Relaxed structures from a DFT study of Ti on Mo's site beside a vacancy of Te in free-standing monolayer 2H-MoTe2

They can include metastable forms and reference structures, such as a clean host or a free molecule. Learned potentials proposed many of the starting structures, and made any amorphous part.

A slab (Mo35Te71Ti, charge +2), relaxed in r2SCAN+rVV10:
107
Lattice="21.2375 0 0 -10.6187 18.3922 0 0 0 20" pbc="T T F"
Te 14.05 1.948 8.119
Te 3.504 2.085 8.142
Te 1.8 5.173 8.102
Te -3.5 8.312 8.119
Te 8.769 17.326 8.137
Te -8.862 17.417 8.109
Te 17.609 1.838 8.188
Te 10.595 2.042 8.205
Te 7.061 2.073 8.211
Te 5.34 5.121 8.201
Te 8.893 5.119 8.2
Te 12.474 5.082 8.212
Te -1.636 5.252 8.176
Te 10.678 8.15 8.2
Te 14.233 8.122 8.211
Te 3.572 8.179 8.231
Te 7.123 8.176 8.2
Te 0.026 8.265 8.191
Te 5.324 11.227 8.185
Te 8.878 11.214 8.206
Te 12.413 11.208 8.199
Te -5.31 11.262 8.206
Te -1.765 11.308 8.199
Te 1.778 11.262 8.197
Te -7.115 14.32 8.212
Te -3.577 14.34 8.2
Te -0.036 14.32 8.192
Te 3.51 14.267 8.199
Te 7.081 14.268 8.226
Te 10.63 14.286 8.19
Te 1.7 17.331 8.202
Te 5.191 17.28 8.171
Te -5.358 17.418 8.221
Te -1.814 17.384 8.194
Te 16.153 4.987 8.308
Mo 7.05 0.027 10
Mo 3.478 0.108 10
Te -0.373 2.304 10
Mo 15.753 2.771 9.999
Mo 12.402 3.027 9.999
Mo 5.26 3.094 10
Mo 8.845 3.084 10
Mo 2.007 3.29 10
Mo 18.233 3.773 9.999
Mo 3.542 6.085 10
Mo 7.108 6.132 10
Mo 10.683 6.11 10
Mo 14.271 6.071 9.999
Mo 0.194 6.239 10
Mo -3.344 6.424 9.999
Mo -5.256 9.202 9.999
Mo 1.779 9.232 10
Mo 5.355 9.208 10
Mo 8.906 9.169 10
Mo 12.447 9.162 9.999
Mo -1.77 9.268 10
Mo 3.556 12.237 10
Mo 7.083 12.214 10
Mo -3.548 12.301 9.999
Mo 0.007 12.296 10
Mo 10.649 12.252 9.999
Mo 14.151 12.261 9.999
Mo -1.803 15.347 9.999
Mo 1.733 15.296 9.999
Mo 5.264 15.293 9.999
Mo 8.895 15.298 9.999
Mo -5.353 15.359 9.999
Mo 12.334 15.366 9.999
Ti 10.615 17.958 10
Mo 6.966 18.175 9.999
Mo -0.048 18.386 9.999
Mo 3.467 18.354 9.999
Te 16.152 4.987 11.691
Te 17.609 1.838 11.81
Te 10.595 2.042 11.794
Te 7.062 2.073 11.789
Te 5.341 5.121 11.799
Te 8.893 5.119 11.799
Te 12.474 5.082 11.787
Te -1.636 5.252 11.823
Te 10.678 8.15 11.799
Te 14.233 8.122 11.788
Te 3.572 8.179 11.769
Te 7.123 8.176 11.799
Te 0.026 8.265 11.809
Te 5.324 11.227 11.814
Te 8.878 11.215 11.793
Te 12.413 11.208 11.799
Te -5.31 11.262 11.793
Te -1.765 11.308 11.8
Te 1.778 11.262 11.803
Te -7.115 14.32 11.787
Te -3.577 14.34 11.799
Te -0.036 14.32 11.807
Te 3.51 14.268 11.8
Te 7.08 14.268 11.773
Te 10.63 14.286 11.809
Te 1.7 17.331 11.797
Te 5.191 17.28 11.828
Te -5.357 17.418 11.778
Te -1.814 17.384 11.805
Te 14.05 1.948 11.88
Te 3.505 2.085 11.858
Te 1.8 5.172 11.898
Te -3.5 8.312 11.88
Te 8.769 17.327 11.862
Te -8.862 17.417 11.89

A slab (Mo35Te71Ti, charge +2, net moment 2 μB), relaxed in r2SCAN+rVV10:
107
Lattice="21.2375 0 0 -10.6187 18.3922 0 0 0 20" pbc="T T F"
Te -8.737 17.288 8.075
Te 8.743 17.291 8.104
Te 17.653 2.046 8.21
Te 3.587 2.059 8.2
Te -1.803 5.177 8.168
Te 1.806 5.163 8.183
Te 10.623 14.278 8.242
Te 7.103 2.059 8.268
Te 10.62 2.053 8.28
Te 14.137 2.056 8.265
Te 5.308 5.128 8.304
Te 8.856 5.123 8.292
Te 12.387 5.123 8.293
Te 15.933 5.129 8.298
Te -3.552 8.194 8.288
Te 0.003 8.158 8.325
Te 3.554 8.191 8.286
Te 7.086 8.182 8.292
Te 10.621 8.177 8.289
Te 14.155 8.183 8.29
Te -5.3 11.234 8.287
Te -1.766 11.24 8.29
Te 1.768 11.24 8.29
Te 5.302 11.232 8.287
Te 8.847 11.225 8.287
Te 12.393 11.224 8.287
Te -7.063 14.268 8.269
Te -3.532 14.297 8.284
Te 0 14.3 8.288
Te 3.533 14.294 8.285
Te 7.065 14.268 8.272
Te -5.271 17.371 8.262
Te -1.756 17.369 8.278
Te 1.756 17.369 8.281
Te 5.263 17.361 8.251
Te 0 1.993 8.695
Ti 10.653 17.939 9.865
Mo 3.534 0.031 10.004
Mo 17.683 -0.001 10.005
Mo 1.927 3.224 10
Mo 19.32 3.256 9.991
Mo 8.868 15.322 10.029
Mo 12.378 15.331 10.028
Mo 7.095 0.019 10.067
Mo 10.617 0.013 10.081
Mo 14.15 0.015 10.066
Mo 5.308 3.046 10.064
Mo 8.855 3.072 10.083
Mo 12.387 3.069 10.081
Mo 15.926 3.053 10.059
Mo 0 6.015 10.058
Mo -3.484 6.139 10.083
Mo 3.489 6.141 10.085
Mo 7.085 6.144 10.091
Mo 10.62 6.145 10.093
Mo 14.161 6.146 10.089
Mo -1.792 9.197 10.089
Mo 1.796 9.198 10.09
Mo 5.316 9.197 10.095
Mo 8.858 9.19 10.093
Mo 12.385 9.19 10.093
Mo 15.921 9.199 10.094
Mo 7.072 12.241 10.083
Mo 14.166 12.243 10.083
Mo -3.537 12.258 10.09
Mo 0 12.258 10.091
Mo 3.54 12.255 10.09
Mo 10.621 12.269 10.072
Mo -5.316 15.332 10.063
Mo -1.769 15.328 10.083
Mo 1.769 15.326 10.083
Mo 5.312 15.336 10.064
Te 3.516 2.04 11.843
Te 17.731 2.04 11.827
Te 0.002 8.126 11.837
Te 7.098 14.314 11.849
Te 10.624 14.328 11.846
Te -8.854 17.412 11.844
Te -5.326 17.398 11.831
Te 5.316 17.389 11.844
Te 8.858 17.412 11.821
Te 10.621 2.05 11.885
Te 14.161 2.05 11.872
Te 7.082 2.05 11.874
Te -1.755 5.097 11.925
Te 1.758 5.09 11.915
Te 5.298 5.107 11.853
Te 8.853 5.113 11.888
Te 12.391 5.113 11.884
Te 15.945 5.106 11.853
Te -3.544 8.178 11.89
Te 3.545 8.178 11.894
Te 7.085 8.18 11.896
Te 10.621 8.177 11.9
Te 14.156 8.179 11.897
Te -5.307 11.245 11.893
Te -1.768 11.238 11.892
Te 1.769 11.239 11.892
Te 5.31 11.243 11.895
Te 8.856 11.243 11.881
Te 12.386 11.243 11.881
Te -7.096 14.315 11.851
Te -3.55 14.315 11.875
Te 0 14.309 11.884
Te 3.55 14.312 11.875
Te -1.771 17.377 11.877
Te 1.772 17.378 11.874

A slab (Mo35Te71Ti, charge +2, net moment 4 μB), relaxed in r2SCAN+rVV10:
107
Lattice="21.2375 0 0 -10.6187 18.3922 0 0 0 20" pbc="T T F"
Te -1.795 5.162 8.121
Te 1.797 5.161 8.121
Te 3.566 2.058 8.182
Te 17.675 2.059 8.183
Te -7.047 14.27 8.222
Te 7.049 14.27 8.223
Te -8.786 17.311 8.17
Te 8.789 17.311 8.171
Te -5.274 17.369 8.238
Te 5.276 17.369 8.239
Te 0.002 2.076 8.328
Te 7.091 2.058 8.261
Te 10.62 2.057 8.266
Te 14.149 2.058 8.261
Te 5.308 5.125 8.264
Te 8.853 5.119 8.276
Te 12.387 5.119 8.275
Te 15.932 5.125 8.265
Te -3.552 8.185 8.256
Te 0.001 8.173 8.275
Te 3.554 8.185 8.257
Te 7.087 8.177 8.262
Te 10.62 8.179 8.28
Te 14.153 8.178 8.263
Te -5.307 11.234 8.275
Te -1.767 11.246 8.255
Te 1.769 11.246 8.254
Te 5.308 11.234 8.274
Te 8.848 11.235 8.273
Te 12.392 11.235 8.271
Te -3.533 14.306 8.272
Te 0.001 14.307 8.266
Te 3.535 14.306 8.273
Te 10.619 14.303 8.265
Te -1.756 17.379 8.261
Te 1.759 17.379 8.261
Mo -1.832 3.223 9.934
Mo 1.837 3.221 9.934
Ti 10.621 18.261 9.911
Mo 3.569 0.031 10.004
Mo 17.672 0.03 10.005
Mo 5.283 3.066 10.039
Mo 15.957 3.066 10.04
Mo 0.001 6.024 9.997
Mo -3.485 6.118 10.043
Mo 3.487 6.117 10.042
Mo -8.781 15.283 10.034
Mo 8.784 15.284 10.034
Mo 7.084 0.007 10.052
Mo 10.62 0.018 10.066
Mo 14.156 0.008 10.052
Mo 8.851 3.071 10.068
Mo 12.389 3.072 10.068
Mo 7.073 6.144 10.067
Mo 10.621 6.14 10.075
Mo 14.165 6.143 10.067
Mo -1.789 9.201 10.051
Mo 1.79 9.202 10.051
Mo 5.322 9.184 10.067
Mo 8.84 9.196 10.074
Mo 12.399 9.198 10.074
Mo 15.918 9.184 10.067
Mo -7.081 12.275 10.065
Mo -3.529 12.256 10.064
Mo 0.001 12.256 10.061
Mo 3.531 12.255 10.064
Mo 7.08 12.275 10.065
Mo 10.621 12.264 10.063
Mo -5.334 15.335 10.05
Mo -1.764 15.339 10.062
Mo 1.766 15.339 10.063
Mo 5.335 15.335 10.051
Te 3.457 2.057 11.801
Te 7.059 2.054 11.847
Te 14.181 2.054 11.848
Te 17.785 2.058 11.8
Te 5.283 5.11 11.836
Te 15.957 5.11 11.836
Te 0.001 8.122 11.794
Te -3.544 14.315 11.847
Te 3.546 14.315 11.847
Te 10.62 14.336 11.824
Te -8.847 17.4 11.793
Te -5.316 17.393 11.836
Te 5.319 17.393 11.836
Te 8.851 17.4 11.793
Te 10.62 2.053 11.871
Te -1.729 5.075 11.865
Te 1.731 5.074 11.864
Te 8.844 5.114 11.867
Te 12.395 5.114 11.868
Te -3.533 8.162 11.852
Te 3.534 8.162 11.85
Te 7.078 8.173 11.879
Te 10.62 8.181 11.872
Te 14.161 8.174 11.879
Te -5.306 11.238 11.858
Te -1.764 11.233 11.864
Te 1.766 11.233 11.864
Te 5.307 11.237 11.859
Te 8.849 11.247 11.865
Te 12.391 11.247 11.867
Te -7.065 14.303 11.879
Te 0.001 14.306 11.859
Te 7.067 14.302 11.879
Te -1.77 17.383 11.86
Te 1.772 17.383 11.86

A slab (Mo35Te71Ti), relaxed in r2SCAN+rVV10:
107
Lattice="21.2375 0 0 -10.6187 18.3922 0 0 0 20" pbc="T T F"
Te 14.031 1.944 8.12
Te 1.832 5.192 8.139
Te -3.501 8.304 8.123
Te -8.864 17.392 8.09
Te 17.575 1.837 8.181
Te 10.585 2.033 8.221
Te 3.493 2.094 8.188
Te 7.075 2.054 8.182
Te 5.342 5.114 8.245
Te 8.888 5.112 8.199
Te 12.464 5.079 8.21
Te -1.637 5.233 8.195
Te 14.226 8.123 8.212
Te 3.576 8.215 8.205
Te 7.117 8.177 8.198
Te 10.667 8.153 8.219
Te 0.035 8.263 8.209
Te 5.323 11.235 8.202
Te 8.871 11.225 8.204
Te 12.41 11.214 8.201
Te -5.307 11.261 8.22
Te -1.761 11.302 8.198
Te 1.779 11.273 8.19
Te -7.099 14.316 8.204
Te -3.571 14.336 8.195
Te -0.033 14.317 8.203
Te 3.513 14.275 8.197
Te 7.074 14.273 8.212
Te 10.636 14.294 8.218
Te 1.701 17.326 8.197
Te 5.193 17.281 8.179
Te 8.795 17.334 8.177
Te -1.812 17.374 8.192
Te 16.133 4.989 8.313
Te -5.367 17.423 8.251
Mo 7.083 0.04 10
Mo 3.424 0.084 10
Te -0.498 2.318 9.997
Mo 15.727 2.772 10
Mo 5.321 3.02 10
Mo 12.397 3.029 10
Mo 8.821 3.077 10
Mo 1.9 3.269 10
Mo 18.204 3.763 10
Mo 7.143 6.15 10
Mo 10.68 6.094 10
Mo 14.251 6.074 10
Mo 0.173 6.228 10
Mo 3.548 6.181 10
Mo -3.358 6.415 10
Mo -5.26 9.192 10
Mo 5.352 9.202 10
Mo 8.883 9.187 10
Mo 12.453 9.169 10
Mo -1.779 9.272 10
Mo 1.806 9.265 10
Mo 7.088 12.236 10
Mo 10.642 12.236 10
Mo -3.532 12.305 10
Mo 0.011 12.287 10
Mo 3.541 12.255 10
Mo 14.147 12.27 10
Mo -5.34 15.332 10
Mo -1.807 15.344 10
Mo 1.743 15.303 10
Mo 5.268 15.286 10
Mo 8.851 15.289 10
Mo -8.852 15.359 10
Ti 10.689 18.085 10
Mo 6.957 18.194 10
Mo -0.043 18.362 10
Mo 3.453 18.351 10
Te 16.133 4.989 11.687
Te -5.367 17.423 11.749
Te 17.576 1.837 11.819
Te 10.585 2.033 11.779
Te 3.492 2.094 11.812
Te 7.075 2.054 11.818
Te 5.342 5.114 11.754
Te 8.888 5.112 11.801
Te 12.464 5.079 11.791
Te -1.636 5.232 11.805
Te 14.226 8.123 11.788
Te 3.576 8.215 11.795
Te 7.117 8.177 11.802
Te 10.667 8.153 11.782
Te 0.035 8.263 11.79
Te 5.323 11.235 11.798
Te 8.871 11.225 11.796
Te 12.41 11.214 11.799
Te -5.307 11.261 11.781
Te -1.761 11.302 11.802
Te 1.779 11.273 11.81
Te -7.099 14.316 11.797
Te -3.57 14.336 11.805
Te -0.033 14.317 11.797
Te 3.513 14.275 11.802
Te 7.074 14.273 11.788
Te 10.636 14.294 11.783
Te 1.701 17.326 11.804
Te 5.193 17.281 11.821
Te 8.795 17.334 11.823
Te -1.812 17.374 11.808
Te 14.032 1.944 11.88
Te 1.832 5.192 11.861
Te -3.5 8.304 11.877
Te -8.863 17.393 11.91

A slab (Mo35Te71Ti, net moment 2 μB), relaxed in r2SCAN+rVV10:
107
Lattice="21.2375 0 0 -10.6187 18.3922 0 0 0 20" pbc="T T F"
Te 14.043 1.942 8.123
Te 1.822 5.182 8.128
Te -3.501 8.308 8.121
Te 8.766 17.31 8.128
Te -8.858 17.403 8.144
Te 17.604 1.842 8.19
Te 10.592 2.033 8.217
Te 3.507 2.091 8.174
Te 7.072 2.06 8.197
Te 5.347 5.122 8.224
Te 8.894 5.115 8.202
Te 12.471 5.08 8.213
Te -1.635 5.252 8.191
Te 14.229 8.127 8.212
Te 3.574 8.198 8.214
Te 7.121 8.178 8.199
Te 10.673 8.159 8.218
Te 0.032 8.266 8.199
Te 5.319 11.228 8.203
Te 8.873 11.229 8.204
Te 12.412 11.223 8.2
Te -5.307 11.263 8.218
Te -1.761 11.3 8.198
Te 1.776 11.262 8.191
Te -7.085 14.314 8.19
Te -3.564 14.332 8.197
Te -0.033 14.313 8.201
Te 3.503 14.265 8.196
Te 7.05 14.258 8.196
Te 10.623 14.319 8.248
Te 1.7 17.325 8.198
Te 5.191 17.274 8.178
Te -5.351 17.408 8.237
Te -1.81 17.374 8.193
Te 16.14 4.987 8.312
Mo 7.073 0.027 10.001
Mo 3.484 0.092 10.001
Te -0.454 2.311 10
Mo 15.742 2.771 10
Mo 12.4 3.026 10
Mo 5.305 3.062 10.001
Mo 8.835 3.078 10
Mo 1.933 3.279 10.001
Mo 18.216 3.774 10
Mo 3.555 6.145 10.001
Mo 7.133 6.146 10
Mo 10.684 6.102 10
Mo 14.262 6.078 10
Mo 0.185 6.246 10.001
Mo -3.357 6.423 10
Mo -5.257 9.196 10
Mo 1.795 9.248 10
Mo 5.351 9.196 10
Mo 8.886 9.187 10
Mo 12.458 9.176 10
Mo -1.774 9.269 10
Mo 3.534 12.244 10
Mo 7.084 12.234 10
Mo 10.644 12.232 10
Mo -7.085 12.278 10
Mo -3.531 12.301 10
Mo 0.009 12.282 10
Mo -5.335 15.328 10
Mo -1.802 15.343 10
Mo 1.738 15.297 10
Mo 5.259 15.261 10
Mo 8.777 15.297 10
Mo -8.8 15.364 10.001
Ti 10.545 18.011 10.001
Mo 6.947 18.181 10
Mo 3.448 18.349 10
Mo -0.045 18.366 10
Te 16.14 4.987 11.687
Te 17.604 1.842 11.81
Te 10.592 2.033 11.783
Te 3.507 2.091 11.828
Te 7.072 2.06 11.804
Te 5.347 5.122 11.777
Te 8.894 5.115 11.798
Te 12.471 5.08 11.787
Te -1.636 5.252 11.809
Te 14.23 8.127 11.788
Te 3.574 8.198 11.787
Te 7.121 8.178 11.802
Te 10.673 8.159 11.782
Te 0.032 8.266 11.802
Te 5.319 11.228 11.797
Te 8.873 11.229 11.796
Te 12.412 11.223 11.8
Te -5.307 11.263 11.782
Te -1.761 11.3 11.802
Te 1.776 11.262 11.809
Te -7.085 14.313 11.811
Te -3.564 14.332 11.804
Te -0.033 14.313 11.799
Te 3.503 14.265 11.804
Te 7.05 14.258 11.805
Te 10.623 14.318 11.752
Te 1.7 17.325 11.802
Te 5.191 17.274 11.822
Te -5.35 17.408 11.765
Te -1.81 17.374 11.807
Te 14.043 1.942 11.877
Te 1.822 5.183 11.874
Te -3.501 8.308 11.879
Te 8.766 17.309 11.873
Te -8.858 17.403 11.858

A slab (Mo35Te71Ti), relaxed in r2SCAN+rVV10:
107
Lattice="21.2375 0 0 -10.6187 18.3922 0 0 0 20" pbc="T T F"
Te 3.509 2.048 8.15
Te 7.08 2.048 8.122
Te 10.619 2.047 8.139
Te 14.158 2.048 8.122
Te -1.757 5.075 8.12
Te 1.757 5.075 8.12
Te 8.847 5.119 8.107
Te 12.39 5.119 8.108
Te -3.536 8.178 8.11
Te 3.536 8.178 8.11
Te 7.078 8.186 8.104
Te 10.619 8.191 8.124
Te 14.159 8.186 8.104
Te -5.301 11.244 8.137
Te -1.764 11.231 8.118
Te 1.764 11.231 8.119
Te 5.301 11.243 8.137
Te 8.85 11.263 8.111
Te 12.387 11.263 8.112
Te -7.062 14.308 8.116
Te -3.537 14.311 8.125
Te 0 14.303 8.145
Te 3.537 14.31 8.125
Te 7.062 14.308 8.116
Te -1.773 17.373 8.121
Te 1.773 17.373 8.121
Te 17.728 2.048 8.15
Te 5.293 5.107 8.169
Te 15.945 5.107 8.17
Te 0 8.115 8.193
Te 10.619 14.374 8.219
Te -8.847 17.406 8.16
Te -5.338 17.398 8.205
Te 5.337 17.398 8.205
Te 8.847 17.406 8.16
Mo 7.116 0.026 9.935
Mo 14.122 0.026 9.935
Mo 5.313 3.028 9.939
Mo 15.924 3.028 9.939
Mo 8.835 3.088 9.916
Mo 12.402 3.088 9.916
Mo 10.619 6.129 9.905
Mo -3.482 6.165 9.927
Mo 3.482 6.165 9.927
Mo 7.099 6.157 9.911
Mo 14.138 6.158 9.911
Mo -1.803 9.2 9.926
Mo 1.803 9.2 9.926
Mo 5.306 9.177 9.912
Mo 8.833 9.218 9.906
Mo 12.405 9.218 9.906
Mo 15.931 9.177 9.912
Mo 0 12.237 9.923
Mo 10.619 12.248 9.922
Mo -7.081 12.271 9.918
Mo -3.513 12.267 9.92
Mo 3.513 12.267 9.92
Mo 7.081 12.27 9.918
Mo -5.305 15.289 9.939
Mo -1.78 15.337 9.925
Mo 1.78 15.337 9.925
Mo 5.305 15.29 9.939
Mo 0 18.376 9.921
Mo 3.506 0.074 9.999
Mo 17.731 0.073 9.999
Mo 1.921 3.182 10.017
Mo 19.316 3.183 10.018
Mo 0 6.001 9.96
Mo -8.738 15.348 9.961
Mo 8.738 15.348 9.961
Ti 10.618 17.979 10.107
Te 0 1.97 11.313
Te 7.105 2.058 11.737
Te 10.619 2.054 11.693
Te 14.132 2.058 11.738
Te 5.312 5.126 11.682
Te 8.854 5.127 11.711
Te 12.384 5.127 11.711
Te 15.926 5.126 11.682
Te 0 8.148 11.682
Te -3.551 8.192 11.734
Te 3.551 8.192 11.734
Te 7.086 8.187 11.713
Te 10.619 8.189 11.684
Te 14.152 8.188 11.713
Te -5.302 11.234 11.695
Te -1.766 11.235 11.728
Te 1.765 11.235 11.728
Te 5.302 11.234 11.695
Te 8.848 11.246 11.717
Te 12.389 11.246 11.717
Te -3.523 14.297 11.73
Te 0 14.301 11.704
Te 3.523 14.297 11.731
Te 10.619 14.33 11.674
Te -5.285 17.373 11.708
Te -1.759 17.371 11.731
Te 1.759 17.371 11.731
Te 5.285 17.372 11.708
Te 3.597 2.067 11.816
Te 17.64 2.067 11.816
Te -1.81 5.146 11.817
Te 1.81 5.146 11.817
Te -7.038 14.266 11.76
Te 7.038 14.266 11.76
Te -8.75 17.289 11.895
Te 8.75 17.289 11.896

A slab (Mo35Te71Ti), relaxed in r2SCAN+rVV10:
107
Lattice="21.2375 0 0 -10.6187 18.3922 0 0 0 20" pbc="T T F"
Te 3.59 2.021 8.099
Te 17.644 2.024 8.098
Te -1.773 5.129 8.094
Te 1.778 5.127 8.104
Te -8.758 17.382 8.079
Te 8.77 17.387 8.121
Te 7.117 2.044 8.173
Te 10.616 2.049 8.228
Te 14.121 2.041 8.17
Te 8.849 5.125 8.189
Te 12.387 5.123 8.195
Te -3.544 8.198 8.174
Te 3.546 8.201 8.169
Te 7.083 8.188 8.189
Te 10.617 8.195 8.232
Te 14.154 8.189 8.185
Te -5.299 11.242 8.236
Te -1.76 11.236 8.183
Te 1.763 11.237 8.184
Te 5.301 11.24 8.232
Te 8.85 11.267 8.194
Te 12.387 11.265 8.193
Te -7.034 14.287 8.157
Te -3.518 14.299 8.187
Te 0 14.297 8.226
Te 3.52 14.297 8.188
Te 7.032 14.287 8.158
Te -1.754 17.365 8.184
Te 1.761 17.367 8.192
Te 5.282 17.365 8.245
Te 5.283 5.1 8.297
Te 15.952 5.103 8.293
Te 0.003 8.128 8.293
Te 10.621 14.394 8.312
Te -5.289 17.376 8.275
Mo 7.158 0.037 9.999
Mo 14.111 0.031 9.999
Mo 3.509 0.09 10
Mo 17.672 0.084 10
Te -0.007 1.981 10.007
Mo 5.333 2.939 10
Mo 15.896 2.944 10
Mo 8.831 3.093 9.999
Mo 12.407 3.08 9.999
Mo 2.202 3.294 10.001
Mo 19.018 3.312 10.001
Mo -0.005 5.953 10.001
Mo 10.616 6.118 9.999
Mo -3.419 6.2 10
Mo 3.423 6.213 10
Mo 7.121 6.168 10
Mo 14.123 6.173 10
Mo -1.827 9.222 10
Mo 1.833 9.223 10
Mo 5.306 9.166 10
Mo 8.821 9.232 9.999
Mo 12.417 9.228 9.999
Mo 15.929 9.163 10
Mo 0 12.225 10
Mo -7.092 12.289 10
Mo -3.491 12.274 9.999
Mo 3.499 12.273 9.999
Mo 7.087 12.289 9.999
Mo 10.62 12.253 9.999
Mo -5.293 15.255 9.999
Mo -1.782 15.34 9.999
Mo 1.784 15.335 9.999
Mo 5.291 15.272 9.999
Mo -8.667 15.389 9.999
Mo 8.672 15.369 9.999
Ti 10.668 17.682 10
Mo 0 18.366 9.999
Te 5.283 5.1 11.703
Te 15.952 5.103 11.707
Te 0.003 8.129 11.708
Te 10.621 14.394 11.687
Te -5.288 17.376 11.725
Te 7.118 2.044 11.826
Te 10.616 2.049 11.771
Te 14.12 2.04 11.829
Te 8.849 5.125 11.81
Te 12.387 5.122 11.804
Te -3.544 8.198 11.826
Te 3.547 8.202 11.831
Te 7.083 8.188 11.811
Te 10.617 8.195 11.767
Te 14.154 8.189 11.814
Te -5.299 11.242 11.763
Te -1.76 11.237 11.816
Te 1.763 11.238 11.815
Te 5.301 11.24 11.767
Te 8.85 11.267 11.805
Te 12.387 11.265 11.806
Te -7.034 14.287 11.842
Te -3.518 14.299 11.811
Te 0 14.297 11.773
Te 3.52 14.297 11.81
Te 7.032 14.287 11.841
Te -1.754 17.365 11.814
Te 1.761 17.367 11.806
Te 5.281 17.365 11.754
Te 3.592 2.021 11.902
Te 17.642 2.024 11.903
Te -1.774 5.13 11.907
Te 1.778 5.128 11.897
Te -8.758 17.381 11.921
Te 8.769 17.387 11.879

A slab (Mo35Te71Ti, net moment 4 μB), relaxed in r2SCAN+rVV10:
107
Lattice="21.2375 0 0 -10.6187 18.3922 0 0 0 20" pbc="T T F"
Te 14.052 1.946 8.121
Te 1.788 5.23 8.108
Te -3.51 8.315 8.12
Te 8.762 17.298 8.123
Te 17.628 1.86 8.19
Te 10.598 2.035 8.218
Te 3.525 2.054 8.15
Te 7.078 2.053 8.191
Te 5.315 5.114 8.242
Te 8.881 5.111 8.202
Te 12.467 5.081 8.212
Te -1.642 5.272 8.184
Te 14.223 8.127 8.212
Te 3.571 8.222 8.197
Te 7.109 8.173 8.2
Te 10.664 8.151 8.217
Te 0.021 8.3 8.191
Te 5.318 11.235 8.199
Te 8.867 11.221 8.204
Te 12.405 11.217 8.203
Te -5.314 11.263 8.212
Te -1.768 11.311 8.197
Te 1.777 11.276 8.195
Te -7.098 14.31 8.197
Te -3.566 14.332 8.198
Te -0.029 14.319 8.2
Te 3.511 14.277 8.196
Te 7.057 14.259 8.202
Te 10.614 14.295 8.219
Te 1.708 17.329 8.196
Te 5.201 17.287 8.176
Te -8.868 17.395 8.178
Te -5.331 17.392 8.224
Te -1.802 17.374 8.194
Te 16.138 4.987 8.315
Mo 3.513 0.046 10
Mo 7.078 0.024 10
Te -0.398 2.288 10.003
Mo 15.751 2.768 10
Mo 5.309 3.025 10
Mo 12.408 3.029 10
Mo 8.834 3.072 10
Mo 2.062 3.361 10
Mo 18.225 3.788 10.001
Mo 7.12 6.142 10
Mo 10.676 6.096 10
Mo 14.256 6.079 10
Mo 3.521 6.199 10
Mo 0.139 6.297 10
Mo -3.368 6.434 10
Mo -5.265 9.203 10
Mo 5.339 9.205 10
Mo 8.879 9.181 10
Mo 12.448 9.169 10
Mo -1.779 9.28 10
Mo 1.8 9.254 10
Mo 7.08 12.228 10
Mo 10.634 12.235 10
Mo -7.085 12.269 10
Mo -3.542 12.3 10
Mo 0.004 12.291 10
Mo 3.541 12.256 10
Mo -8.848 15.326 10
Mo -5.334 15.332 10
Mo -1.799 15.342 10
Mo 1.743 15.303 10
Mo 5.268 15.276 10
Mo 8.809 15.275 10
Ti 10.482 18.069 10.001
Mo 6.953 18.198 10
Mo -0.036 18.366 10
Mo 3.455 18.356 10
Te 16.138 4.987 11.685
Te 17.628 1.86 11.811
Te 10.598 2.035 11.782
Te 3.526 2.054 11.85
Te 7.078 2.053 11.809
Te 5.315 5.114 11.758
Te 8.881 5.111 11.797
Te 12.466 5.081 11.788
Te -1.642 5.273 11.818
Te 14.223 8.127 11.788
Te 3.571 8.222 11.802
Te 7.109 8.173 11.799
Te 10.664 8.152 11.783
Te 0.021 8.3 11.809
Te 5.318 11.234 11.801
Te 8.867 11.221 11.795
Te 12.405 11.217 11.796
Te -5.314 11.264 11.787
Te -1.768 11.311 11.803
Te 1.777 11.276 11.805
Te -7.097 14.31 11.802
Te -3.566 14.332 11.802
Te -0.029 14.319 11.8
Te 3.511 14.277 11.804
Te 7.056 14.259 11.798
Te 10.614 14.295 11.781
Te 1.708 17.329 11.804
Te 5.2 17.287 11.824
Te -8.868 17.395 11.822
Te -5.331 17.392 11.776
Te -1.802 17.374 11.806
Te 14.052 1.946 11.879
Te 1.789 5.23 11.892
Te -3.51 8.315 11.88
Te 8.762 17.298 11.878
